{"formula": "Bi5Sb3S12", "sg": "Pm", "xc": "TPSS", "calculated E_g [eV]": 1.4}
{"formula": "Cd3O2Cl2", "sg": "P2_1/c, monoclinic", "xc": "DFT-HSE06", "calculated E_g [eV]": 2.6}
{"formula": "Sc-Ag-Zn compound ScAg3Zn8", "sg": "P3m1, trigonal", "xc": "r2SCAN-L", "calculated E_g [eV]": 0.0}
{"formula": "Sb6SeS5", "sg": "P1, triclinic", "xc": "HSE06+D3(BJ)", "calculated E_g [eV]": 0.0}